Calculated properties

harmonic transition-state theory on rev-vdW-DF2 predicts that MoOBr3(a) → MoBr3(a) + O(a) on the Mo(110) facet (remark: this method missed its lab check on barriers; a reactant or product has no intact minimum; further bonds break past the saddle) has a log10 k_fwd (s⁻¹) at 200 °C of 5.5, a log10 k_fwd (s⁻¹) at 300 °C of 6.7 and a log10 k_fwd (s⁻¹) at 400 °C of 7.6.
harmonic transition-state theory on r²SCAN+rVV10//rev-vdW-DF2 gives the reaction AlH(CH3)2Cl* + Ti(CH3)Cl2* → Al(CH3)2Cl* + TiH(CH3)Cl2* on Al-terminated Al3Ti(110) (remark: the same calculation in rev-vdW-DF2 missed its lab check on barriers; may include the slab's own magnetism; the program warned about an electronic state; only an estimate, as no saddle converged) a lg(kf/s⁻¹) at 200 °C, site-normalised, unit coverages of 1.8, a lg(kf/s⁻¹) at 300 °C, site-normalised, unit coverages of 3.7 and a lg(kf/s⁻¹) at 400 °C, site-normalised, unit coverages of 4.9.
harmonic transition-state theory on RPBE//rev-vdW-DF2 gives the reaction CH3C(CH2)C(C)CH2* + O* → CH2C(C)C(CH2)CH2* + OH* on the Ru(10-15) surface (remark: the barrier may be too low, as DFT didn't follow the whole path) a lg(kf/s⁻¹) at 200 °C, site-normalised, unit coverages of -5.6, a lg(kf/s⁻¹) at 300 °C, site-normalised, unit coverages of -2.4, a lg(kf/s⁻¹) at 400 °C, site-normalised, unit coverages of -0.2 and a log10(k_rev/s⁻¹) at 300 °C, per site at unit coverages of 1.2.
harmonic transition-state theory on rev-vdW-DF2 gives the surface reaction CH3Cl* → CH3* + Cl* on the Si-terminated MnP-type RhSi(011) surface (axes b < a < c) (remark: this method missed its lab check on barriers) a log10 k_fwd (s⁻¹) at 200 °C of 5.5, a log10 k_fwd (s⁻¹) at 300 °C of 6.7, a log10 k_fwd (s⁻¹) at 400 °C of 7.5, a log10(k_rev/s⁻¹) at 300 °C, per site at unit coverages of -9.9 and a log10 of the reactive uptake coefficient per gas-surface collision at T = 300 °C of -4.5.
harmonic transition-state theory on RPBE//rev-vdW-DF2 predicts that the reaction Ti(CH3CH(CH3)O)2(NH2)* → Ti(CH3CH(CH3)O)2* + NH2* on N/Ti-terminated TiN(100) has a log10 k_fwd (s⁻¹) at 200 °C of -0.6, a log10 k_fwd (s⁻¹) at 300 °C of 1.7, a log10 k_fwd (s⁻¹) at 400 °C of 3.4 and a log10(k_rev/s⁻¹) at 300 °C, per site at unit coverages of 9.1.
harmonic transition-state theory on RPBE//rev-vdW-DF2 gives the formation of SiCl2N(C(CH3)(NCH(CH3)2))(CH(CH3)2)* and Cl* from SiCl3N(C(CH3)(NCH(CH3)2))(CH(CH3)2)* on the CoSi(100) surface terminated by Co and Si atoms (remark: a lower, chelated state may have been missed; the reactant is unbound in this method, so this means little) a log10 k_fwd (s⁻¹) at 200 °C of 4.7, a log10 k_fwd (s⁻¹) at 300 °C of 6.2 and a log10 k_fwd (s⁻¹) at 400 °C of 7.2.
harmonic transition-state theory on r²SCAN+rVV10//rev-vdW-DF2 gives the elementary step SiCl2I* + * → SiCl2* + I* on Mo3Si(110) with Si termination (remark: the same calculation in rev-vdW-DF2 missed its lab check on barriers) a log10 k_fwd (s⁻¹) at 200 °C of 11.7, a log10 k_fwd (s⁻¹) at 300 °C of 11.9, a log10 k_fwd (s⁻¹) at 400 °C of 12.0 and a log10(k_rev/s⁻¹) at 300 °C, per site at unit coverages of 11.4.
harmonic transition-state theory on optB88-vdW//rev-vdW-DF2 predicts that the elementary step SiH2I2* + * → SiH2I* + I* on NiSi2(111) with Si termination (remark: the same calculation in rev-vdW-DF2 missed its lab check on barriers) has a log10 k_fwd (s⁻¹) at 200 °C of 10.0, a log10 k_fwd (s⁻¹) at 300 °C of 10.4, a log10 k_fwd (s⁻¹) at 400 °C of 10.8, a log10(k_rev/s⁻¹) at 300 °C, per site at unit coverages of 1.0 and a log10 of the reactive uptake coefficient per gas-surface collision at T = 300 °C of -1.1.
harmonic transition-state theory on RPBE//rev-vdW-DF2 predicts that SiFCH3(a) → CH3(a) + SiF(a) on the iridium (111) surface has a log10 k_fwd (s⁻¹) at 200 °C of 6.0, a log10 k_fwd (s⁻¹) at 300 °C of 7.1, a log10 k_fwd (s⁻¹) at 400 °C of 7.8 and a log10(k_rev/s⁻¹) at 300 °C, per site at unit coverages of 6.9.
harmonic transition-state theory on RPBE//rev-vdW-DF2 predicts that the reaction SiHI* → SiH* + I* on Ru/Si-terminated CsCl-type RuSi(110) (remark: the saddle is mainly another motion than the bond's breaking) has a log10 k_fwd (s⁻¹) at 200 °C of 11.0, a log10 k_fwd (s⁻¹) at 300 °C of 11.2, a log10 k_fwd (s⁻¹) at 400 °C of 11.3 and a log10(k_rev/s⁻¹) at 300 °C, per site at unit coverages of 10.7.
harmonic transition-state theory on rev-vdW-DF2 gives the reaction CH2CHCH* → CHCHCH* + H* on Si-terminated tetragonal MoSi2(112) (remark: this method missed its lab check on barriers) a log10 k_fwd (s⁻¹) at 200 °C of -0.5, a log10 k_fwd (s⁻¹) at 300 °C of 1.9, a log10 k_fwd (s⁻¹) at 400 °C of 3.6 and a log10(k_rev/s⁻¹) at 300 °C, per site at unit coverages of 3.6.
harmonic transition-state theory on RPBE//rev-vdW-DF2 gives the reaction Co(iPr-amd)* + H* → Co* + HiPr-amd* on Si-terminated CoSi2(111) (HiPr-amd: N,N'-diisopropylacetamidine, iPr-amd: N,N'-diisopropylacetamidinate) (remark: the saddle is only one stage's, and another may be higher; DFT didn't follow the whole path) a lg(kf/s⁻¹) at 200 °C, site-normalised, unit coverages of 2.0, a lg(kf/s⁻¹) at 300 °C, site-normalised, unit coverages of 4.0, a lg(kf/s⁻¹) at 400 °C, site-normalised, unit coverages of 5.3 and a log10(k_rev/s⁻¹) at 300 °C, per site at unit coverages of 8.9.